Simulation summary

With r2SCAN, we obtain for C_O-H complex near the a-Al₂O₃/a-InGaZn₄O₇ interface (depth in a-InGaZn₄O₇ = 6.6 Å, relative to interface 1) (remark: one site in one model; the glass itself may hold the carrier; the passivant doesn't stay bonded at the defect; includes a wider rearrangement of the stack; an unsure charge correction; its depth differs with its charge; the same calculation in HSE06 missed its lab check) an ε(+7/+5) − E_VBM, a-InGaZn₄O₇ of 0.94 eV.
Calculations on Al(CH3CH(CH2)CH3)2(iPr-amd) adsorbed on Al/Cu-terminated θ-CuAl2(101) (iPr-amd: N,N'-diisopropylacetamidinate) with rev-vdW-DF2 yield an intramolecular Al–N bond length of the adsorbed species of 2.11 angstrom and a maximum C-N bond length within the adsorbate of 1.50 angstrom.
With HSE06 ΔSCF on r2SCAN geometries, we obtain for a Mg–S defect pair (MgGa–SN) in Ga1 N1 (charge 0, atom: Mg with 3 N at 1.99 Å and 1 S at 2.36 Å, part of the defect) (remark: such values missed their lab check, which had only other elements; the frozen core may make Mg's shifts 10 to 20% too large) a Mg 2p core-level binding energy shift relative to substitutional Mg on the Ga site in charge state -1 of 0.67 eV.
Calculations on the substitutional Al-P pair (both on Ru sites) in hexagonal Ru (P6₃/mmc, No. 194) (2.95 Å pair in a 96-site cell, parent sites 2.71 Å apart, 3 host atoms common to both first shells) with r2SCAN (remark: this method missed its lab check on indium's pairs in Cu and Ag; the interaction reaches far, so further shells and periodic images may matter; may not be converged with the k-mesh) yield a binding energy Eb (positive values indicate an attractive interaction) of -0.007 eV.
With ωB97M-V//r2SCAN+rVV10, we obtain for the reaction GaCH3(g) → GaCH3* (adsorption of a growth species) on H-covered AlN(000-1) (H on three top atoms in four, 1.00 nm² cell) (remark: not checked against measurements) an adsorption energy E_ads (negative if bound) of -1.17 eV.
With r2SCAN, we obtain for vacancy-mediated migration of Ag in hexagonal N1 Nb1 (P6̄m2, No. 187) (substituting for N, as a complex with a vacant N site) a net atomic charge of Ag from Bader analysis, lowest-energy state of -0.67 e, a magnetic moment of Ag in the lowest-energy state of 0 Bohr magnetons, a relaxation volume in the lowest-energy state of 15.1 Å³, a nearest silver-niobium separation in the lowest-energy state of 2.41 angstrom and a nearest silver-nitrogen separation in the lowest-energy state of 2.69 angstrom.
With HSE06-D3(BJ)//r2SCAN+rVV10 with a ωB97M-V cluster correction, we obtain for the etch step (*O)2SiF2 + Cl(g) → (*O)SiClF2 + *O• (Cl• breaking the Si-O back bond, from the Si side) on α-quartz SiO₂(0001) at an F density of 9.7 per nm² (lateral cell area of 1.44 nm²) (remark: not checked against measurements; without the halogen atom's spin-orbit coupling) an adsorption energy before reaction (negative if bound) of -0.16 eV and a reaction energy relative to the separated reactants of 1.24 eV.
With rev-vdW-DF2//PBE0-D3(BJ), we obtain for the gas-phase reaction CH2CCHNCH2 → CH2CCH + CH2N (remark: not checked against measurements) a reaction enthalpy at 298 K of 277.5 kJ mol⁻¹.
With r2SCAN, we obtain for an O atom (bonded to 2 Ga and 1 Zn; 2.77 Å from the defect) at an O vacancy holding two H (charge 0; as two H on metals; the missing O was bonded to 1 In, 1 Ga and 1 Zn; nearest metals Zn at 1.8 Å, Ga at 2.1 Å, In at 2.6 Å, Ga at 3.1 Å and Ga at 3.2 Å) in a-In–Ga–Zn–O with cation ratio In:Ga:Zn = 1:2:1 (remark: not checked against measurements; a learned potential made the glass; with the core hole its sign may differ) a ΔEB(O 1s, initial state) with respect to the pristine-film O average of 0.08 eV and an initial-state O 1s core-level binding energy shift relative to the same atom in the defect-free structure of -0.07 eV.
With HISS, we obtain for interstitial H near the interface of Si3N4 on the polar faces of GaN (2.7 Å into the amorphous Si3N4 from interface 1, the Ga face, (0001), of GaN against Si3N4, bonded to 1 N at charge +2, bonded to 1 Si at charge -1) (remark: one site in one model; a metastable level in HSE06; the H stays a proton, with its electrons on the stack's own atoms; its depth differs with its charge; the same calculation in HSE06 missed its lab check) a thermodynamic charge-state transition energy (0/-1) from the valence band top of GaN of 3.05 eV.
With PBEsol on HSE06 geometries, we obtain for a Ti–Zn defect pair (TiGa–ZnGa) in beta-Ga₂O₃ (charge +1, spin 1/2, on the Ga site with 4 O at a mean 1.84 Å and the Ga site with 6 O at a mean 2.00 Å, about C1 symmetry, nucleus: Ga with 6 O at 1.93 to 2.07 Å, 2.04 Å from the atom with the most spin) (remark: the sign means little, as η is near 1) a nuclear quadrupole coupling constant (NQCC) of gallium-69 of 9.90 MHz.
With RPBE on r2SCAN geometries, we obtain for diffusion of interstitial Ru in orthorhombic Si2 Zr1 (Cmcm, No. 63) (lattice parameters ordered b > a > c) (remark: not checked against measurements) a migration barrier Em (∥ [100]) of 3.43 eV, an upper-bound migration barrier for diffusion in the (010) plane of 3.45 eV, an upper bound on the barrier to 3D long-range migration, Em of 5.60 eV and a dissolution energy of Ru at the rate-limiting saddle point (reference: bulk ruthenium) of 2.65 eV.
Calculations on gaseous GeH3(NHtBu) (name: (tert-butylamino)germane) with binary-encounter-Bethe (BEB) theory on G0W0 levels//ωB97X-D3(BJ) (remark: not checked against measurements) yield a position of the maximum in the electron ionisation cross-section of 70 eV.
With ωB97M-V/SMD//B3LYP-D4 with no outer waters, we obtain for the aqueous conversion of [Te(C2H3O2)(OH)3(H2O)] (distorted square pyramidal, singlet, ligand bound by 1 carboxyl O) to [Te(C2H3O2)(OH)3] (seesaw, singlet, ligand bound by 1 carboxyl O) (balanced by liquid water; ligand, in any protonation state: acetate) (remark: not checked against measurements) a standard-state Gibbs free energy change (25 °C) of -6.2 kJ mol⁻¹.
Calculations on the etch step (*Si)GeBr3 + Br(g) → *Si• + GeBr4(g) (Br• breaking the last Ge-Si back bond, from the Ge side) on mono-H-terminated Si(111), one H per top-layer Si (lateral cell area of 1.15 nm²) with RPBE//r2SCAN+rVV10 (remark: r2SCAN+rVV10 missed its lab check on barriers; a barrierless path may exist; semilocal DFT tends to lower or remove radicals' barriers) yield a forward activation barrier starting from the adsorbed reactant of 0.58 eV, a reverse activation energy from the adsorbed products of 1.23 eV and a largest cumulative energy rise from any state to a later one on the reaction and desorption pathway of 0.58 eV.
With PBE0-D3(BJ) on r2SCAN+rVV10 geometries, we obtain for the reaction Si-C + CH3OH → Si-OCH3 + H-C of one molecule with one Si-C bond in organosilicate glass (SiCOH) with 25% of the bridging O atoms replaced by CH₂ (Si₃₂C₁₆O₄₈H₃₂ supercell) (one bond chosen as representative, 1.88 Å long, coordination 2 O + 2 C at the attacked Si and 2 H + 2 Si at the leaving C, angles to the bond at that C 107°, 108°, 118°) (remark: barely checked against measurements; the glass is a bond-switching model; probably about 0.2 eV too low, to judge by coupled cluster on molecules) a saddle-point energy (isolated molecule + pristine glass taken as zero) of 1.96 eV and an energy barrier relative to the most stable pre-reaction complex at the bond of 2.53 eV.
With HSE06, we obtain for a C–H defect pair (C_{Ge}–Hᵢ) in Ge (at the measured lattice, charge 0, spin 1/2, about C3v symmetry, nucleus: C with 1 H at 1.11 Å and 3 Ge at 2.05 to 2.06 Å, part of the defect, 3.28 Å from the atom with the most spin) a smallest-magnitude principal component of the carbon-13 HFC tensor of 76.6 MHz, an intermediate-magnitude principal value of the ¹³C hyperfine tensor of 76.6 MHz, an A(¹³C) principal value (largest in magnitude) of 98.8 MHz and a core spin-polarisation contribution to the ¹³C Fermi contact term of -7.06 MHz.
Calculations on an O atom (bonded to 3 In and 1 Zn at 1.93 to 2.62 Å) in a-InZnO (In:Zn = 1:1) (defect-free quenched configuration #7) with r2SCAN (remark: such values missed their lab check; a learned potential made the glass) yield a C_Q(¹⁷O) of -3.17 MHz and a η (EFG) of 0.71.
Calculations on an O atom (bonded to 2 Ga and 1 Zn; 2.81 Å from the defect) at an O vacancy holding one H (charge -1; as H on metal; the missing O was bonded to 2 Ga and 1 Zn; nearest metals Ga at 1.7 Å, Ga at 2.0 Å, Zn at 2.2 Å, Ga at 3.6 Å and Ga at 3.6 Å) in a-GaZnO (Ga:Zn = 1:1) with HSE06 on r2SCAN geometries (remark: such values missed their lab check; a learned potential made the glass; metals trap two of the electrons) yield a C_Q(¹⁷O) of 4.96 MHz.
With binary-encounter-Bethe (BEB) theory on G0W0 levels//ωB97X-D3(BJ), we obtain for gaseous P(NH2)(NHtBu)2 (name: aminobis(tert-butylamino)phosphine) (remark: not checked against measurements) a σ_ion (total, electron impact, 70 eV) of 35.6 Å², a σ_ion (total, electron impact, 100 eV) of 34.5 Å², a σ_ion (total, electron impact, 200 eV) of 27.1 Å², a σ_ion (total, electron impact, 500 eV) of 15.8 Å² and a σ_ion (total, electron impact, 1000 eV) of 9.51 Å².
Calculations on W self-diffusion along the coherent interface of W(001) with TiN(001) (coincidence-site match of 1:1 surface cells, θ = 0°, TiN strain 5.9%, 5.9%) with PBEsol (remark: the same calculation in r2SCAN missed its lab check; an idealized interface) yield an Em^vac along [010] for W of 2.38 eV, an Em^vac along [1̄00] for W of 2.38 eV, a self-interstitial migration barrier along [010] (W) of 1.39 eV and a self-interstitial migration barrier along [1̄00] (W) of 1.39 eV.
With r2SCAN on r2SCAN+rVV10 geometries, we obtain for an Al atom (in C2H5Al; bonded to C, and to 3 O of the surface) of the adsorbed product of the step O-H* + O-AlEt2* → (O)2AlEt* + C2H6 (earlier: AlEt3 monomer binds at O-H and loses Et as C2H6) on hydroxylated hexagonal La2O3(0001), with 10.0 OH per nm² (coverage 0.83 per nm²) (remark: one of several forms of this termination; the surface is metastable, as it has a lower form; the product may have lower forms; a little less sure, as it converged slowly) a Bader atomic charge q(Al) in the core-hole final state, hole charge counted of 2.70 e and a gain in QTAIM electron population of the adsorbate due to the core hole (exaggerates the charge transfer) of 0.39.
With LAK on r2SCAN geometries, we obtain for an O atom (bonded to 1 In and 2 Ga; 3.40 Å from the defect) at an O vacancy (charge 0; the missing O was bonded to 3 In; nearest metals In at 1.9 Å, In at 2.0 Å, In at 2.6 Å, Ga at 2.7 Å and Ga at 3.2 Å) in amorphous In-Ga-Zn oxide (In:Ga:Zn = 2:1:3) (remark: such values missed their lab check; a learned potential made the glass) a C_Q(¹⁷O) of 3.78 MHz.
With r2SCAN molecular dynamics, we obtain for the recoil ejection of SiF from the surface of Si₀.₅Ge₀.₅(100)-(2×1) fully H-terminated on the dimers, with 1.6 F per nm² on former H sites (single trajectory, E_recoil = 7.872 eV, SiF kicked collectively along the outward normal, 1 Si–Si + 2 Si–Ge bonds to the surface, Si depth 1.55 Å below the top atom, cell area 1.22 nm², 0 K) a ΔE_pot(t = 10.3 fs) of 1.13 eV, a ΔE_pot(t = 19.3 fs) of 2.74 eV, a ΔE_pot(t = 32.8 fs) of 4.41 eV, a ΔE_pot(t = 47.8 fs) of 4.96 eV, a ΔE_pot(t = 64.3 fs) of 5.24 eV and a ΔE_pot(t = 83.8 fs) of 5.68 eV.
Calculations on the reaction Ge-Se + NH3 → Ge-NH2 + H-Se of one molecule with one Ge-Se bond in amorphous-phase GeSe₂ (at one 2.4 Å bond picked for a low product, with the attacked Ge bonded to 4 Se, and the leaving Se to 1 Se and 1 Ge at an angle of 108° to the bond) with transition-state theory on r2SCAN+rVV10 (remark: not checked against measurements; a learned potential made the glass; the highest of 2 saddles; a higher saddle may lie on the way; no tunnelling or back reaction) yield a log10 of the pre-exponential factor in s⁻¹ at 25 °C, including the zero-point contribution of 12.7, a log10 of the first-order rate constant in s⁻¹ at 400 °C for a molecule adjacent to the bond of 10.8, a log10 per-bond rate (s⁻¹, equilibrated with 1 bar of gas, 400 °C) of 0.2, a log10 of the pre-exponential factor in s⁻¹ at 400 °C, including the zero-point contribution of 12.6, a log10 of the first-order rate constant in s⁻¹ at 900 °C for a molecule adjacent to the bond of 11.5 and a log10 per-bond rate (s⁻¹, equilibrated with 1 bar of gas, 900 °C) of 2.3.
Calculations on an O atom (in OS; bonded to S) of reacted SOCl2 (split into ClOS (on Ir and O) and Cl (on Ir)) on Ir(111), with a quarter layer of O in fcc hollows (2×2) (coverage 0.98 per nm²) with r2SCAN on r2SCAN+rVV10 geometries (remark: other products may be lower) yield an initial-state Bader charge of O (no core hole) of -1.17 e, a Bader atomic charge q(O) in the core-hole final state, hole charge counted of -0.75 e and a gain in QTAIM electron population of the adsorbate due to the core hole (exaggerates the charge transfer) of 0.85.
Calculations on the decomposition of adsorbed SiI₂N(C(CH₃)(NCH₃))(CH₃) to adsorbed SiIN(C(CH₃)(NCH₃))(CH₃) and adsorbed I over the Co/Si-terminated (110) surface of CoSi₂ with optB88-vdW//rev-vdW-DF2 (remark: the same calculation in rev-vdW-DF2 missed its lab check) yield an intrinsic activation energy of the surface step, from the adsorbed reactant of 0.28 eV.
With PBEsol, we obtain for the band of the Hf-F stretch of F bonded to Hf and Mo (mixed with the skeletal bend at Mo bonded to five F and two O; Hf-O stretch of OH bonded to two Hf; the lower in wavenumber of 2 such; one mode per cell) at the reacting site before the step O-MoF5* + H2O → O-MoF4(OH)* + HF (earlier: MoF6 binds at O-H and loses F as HF) on hydroxylated m-HfO₂(1̄11) with 2.3 terminal and 2.3 bridging OH groups per nm² (lateral cell size 1.3 nm²) (remark: not checked against measurements; other bonds also changed, which the equation doesn't show; less sure, as it couples to atoms that were held) an absolute IR intensity A per cell (E-field perpendicular to the surface) of 3.7 km/mol.
With r2SCAN ΔSCF on r2SCAN+rVV10 geometries, we obtain for an O atom (in C4H9O; bonded to C, and to 2 Mo of the surface) of reacted Hf(OtBu)4 (split into C12H27HfO3 (on O) and C4H9O (on Mo)) on p(2×1)-O/Mo(110) (0.5 ML, threefold hollow) (0.55 nm⁻² coverage) (remark: not checked against measurements; other products may be lower) a core-level O 1s binding-energy shift (relative to O bonded to C and Hf in gaseous Hf(OtBu)4, after adding the adsorbate-free surface's work function) of -0.37 eV, an initial-state part of the O 1s shift (relative to O bonded to C and Hf in gaseous Hf(OtBu)4, after adding the adsorbate-free surface's work function) of 2.27 eV and a final-state (screening) part of the O 1s shift (relative to O bonded to C and Hf in gaseous Hf(OtBu)4, after adding the adsorbate-free surface's work function) of -2.64 eV.
With PBEsol on r2SCAN geometries, we obtain for an extra Au atom in amorphous Ta36Si14N50 (relaxed from the largest voids, mean over sites) (remark: not checked against measurements; a learned potential made the glass; the glass settled further at some sites; an estimate, as the glass settled further at some sites) a solution energy relative to bulk Au of 1.13 eV.
Calculations on a F–Y defect pair (FO–YHf) in Hf1 O4 Zr1 (Pc, No. 7) (polar orthorhombic phase, Hf and Zr in alternate (001) planes, charge +1, spin 1/2, on the O site with 2 Hf and 1 Zr at a mean 2.11 Å, about C1 symmetry, nucleus: Zr with 7 O at 2.09 to 2.26 Å, 2.12 Å from the atom with the most spin) with r2SCAN on HSE06 geometries (remark: a lower, rearranged state exists; the isotropic part lacks core polarization; in a test radical the isotropic part was over 25% off the all-electron value) yield an anisotropic component (A∥ − A_iso)/2 of the ⁹¹Zr hyperfine tensor of 0.29 MHz.
With transition-state theory on r2SCAN+rVV10, we obtain for the reaction Ga-O + NH3 → Ga-NH2 + H-O of one molecule with one Ga-O bond in amorphous InGaZnO4 (at one 1.84 Å bond picked as typical, with the attacked Ga bonded to 4 O, and the leaving O to 2 Ga and 1 Zn at angles of 118° and 122° to the bond) (remark: not checked against measurements; a learned potential made the glass; other bonds change too; the search is unsure in glasses with a metal; rough, as the saddle's unstable mode wasn't resolved; the attacked bond doesn't fully break; no tunnelling or back reaction) a log10 per-bond rate (s⁻¹, equilibrated with 1 bar of gas, 400 °C) of -11.2 and a log10 per-bond rate (s⁻¹, equilibrated with 1 bar of gas, 900 °C) of -4.3.